First-principles data

Compound & Space group & Case & Theory & Remark & Result \\
\hline
intermetallic MgLaScCd & F4̄3m, no. 216 & +1% uniaxial strain along [100] & r2SCAN meta-GGA & - & near-Fermi-level density of states (DOS, window half-width ≈ 0.2 eV) 1.120 states/eV per atom; Fermi velocity averaged over the Fermi surface 2.611 10⁵ m/s; strain energy per atom 0.455 meV per atom; axial stress under uniaxial loading (tensile positive) 0.584 GPa \\
FeTaCSe₂ & P3m1, no. 156 & - & HSE06+D3(BJ) & - & minimum optical phonon frequency ω_min at the Γ point (imaginary modes negative) 110.0 cm⁻¹ \\
Be₂CdZnTe₄ (beryllium cadmium zinc telluride) & P3m1, no. 156 & - & PBEsol+U & - & mh* (harmonic average over directions) 0.329 m₀; Voigt–Reuss–Hill shear modulus 24.38 GPa; VRH-averaged elastic modulus E 63.00 GPa; c11 81.42 GPa; c12 32.81 GPa \\
CuSbF₆ & R3̄, no. 148 & - & r2SCAN meta-GGA & - & calculated energy band gap 0.00 eV \\
CaLa₂Te₃ (calcium lanthanum telluride) & P3̄m1, no. 164 & - & HSE06 hybrid DFT & - & near-Fermi-level density of states (DOS, window half-width ≈ 0.2 eV) 0.336 states/eV per atom; Voigt–Reuss–Hill shear modulus 25.07 GPa; VRH-averaged elastic modulus E 64.51 GPa; c11 81.30 GPa; c12 28.87 GPa; c13 40.55 GPa \\
SrMgCuSi₂ (strontium magnesium copper silicide) & I4̄m2, no. 119 & on the lattice of SrMgAuSi2 & DFT (PBEsol) & - & near-Fermi-level density of states (DOS, window half-width ≈ 0.2 eV) 0.240 states/eV per atom; direction-averaged Drude plasma frequency 4.217 eV; in-plane Drude plasma frequency 4.406 eV; c-axis Drude plasma frequency 3.812 eV; directionally averaged resistivity–mean free path product 21.17 10⁻¹⁶ Ω m²; ab-plane ρ × λ 20.11 10⁻¹⁶ Ω m² \\
BaNbAuAs₂ (barium niobium gold arsenide) & I4̄m2, no. 119 & - & DFT (PBEsol) & - & ab-plane ρ × λ 21.66 10⁻¹⁶ Ω m²; ρλ product along [001] 28.05 10⁻¹⁶ Ω m²; νH 0.328; polycrystalline longitudinal elastic wave velocity vl 3.526 km s⁻¹; shear sound speed (polycrystalline) 1.785 km s⁻¹; Debye characteristic temperature from elastic data 209.0 K \\
MnNbVO₆ (manganese niobium vanadium oxide) & P1, no. 1 & on the lattice of CuNbVO6 & DFT (PBEsol) & - & calculated energy band gap 0.25 eV \\
Co₂Mn₃O₈ (cobalt manganese oxide) & P6₃mc, no. 186 & - & DFT (PBEsol) & not the ground state & c44 78.36 GPa; maximum zone-centre phonon frequency ω_max of the modelled cell 678.7 cm⁻¹; maximum atom-resolved spin moment 2.308 Bohr magnetons; νH 0.315; polycrystalline longitudinal elastic wave velocity vl 7.539 km s⁻¹; shear sound speed (polycrystalline) 3.920 km s⁻¹ \\
intermetallic Nb₃Mo₄Cu & I4/mmm, no. 139 & - & MACE-MPA-0 (machine-learned potential) & - & mean atomic volume 16.4 Å3/atom \\
intermetallic LaTi₂Ga₂ & I4/mmm, no. 139 & on the lattice of LaSc2Ga2 & HSEsol & - & magnetic moment per atom 0.59 Bohr magnetons per atom \\
MgH2CdO2Cl2 & P3m1 & - & DFT (PBEsol) & - & mh* (harmonic average over directions) 1.169 m₀; Voigt–Reuss–Hill shear modulus 14.85 GPa; VRH-averaged elastic modulus E 39.86 GPa; c11 96.93 GPa; c12 40.57 GPa \\
Hg₃SeTe₂ & Pmm2, no. 25 & - & PET-MAD-S 1.6 (machine-learned potential) & - & mean atomic volume 33.6 Å3/atom \\
BaCu₂SiS₄ & I4̄2m, no. 121 & - & MACE-MPA-0 (machine-learned potential) & without LO-TO splitting & highest optical phonon frequency at Γ 477 cm⁻¹ \\
AlBrI2 & Cm & - & HSE06+D3 & - & lattice parameter a 14.24 Å; b lattice parameter 4.081 Å; length of lattice vector c 6.207 Å; density ρ 3.663 g/cm³; mean NN distance 2.407 Å; cell angle beta (conventional cell) 115.0 deg \\
V₂CuCS₂ & P3m1, no. 156 & - & DFT (PBEsol) & - & incompressibility 176 GPa \\